Simulation summary

We ran PBEsol on Si: the Si(001) surface with 6 F added, structure 3ceef3 and found that its E$_{rel}$ (start = 0) is -3.08 eV.
We ran PBEsol on HfO2: polar orthorhombic HfO2 with 1 N added and 3 O removed, in charge state −1, structure eed1de and found that its E$_{rel}$ (start = 0) is -0.56 eV.